First-principles data

[r²SCAN+rVV10] Ni5La2B4 [C2/m, #12]: degree of elongation of the equilibrium particle shape = 1.05, Wulff shape flatness = 1.148, largest {hkl} Wulff area fraction = 25 %, surface energy weighted by Wulff facet area fractions = 1.92 J m-2, formation energy ΔEf for a 5 nm crystallite = -0.292 eV/atom, sphericity Ψ of the equilibrium particle shape = 0.93